Task: estimate the r2SCAN result for La2Ag6Al9 (#191).
Answer: interband ε2 (3 eV) 12 and interband ε2 (5 eV) 5.7

Q: What does r2SCAN give for SrAu6Ge2 (#123)?
A: The interband ε2 (3 eV) is 12 and the interband ε2 (5 eV) is 5.0.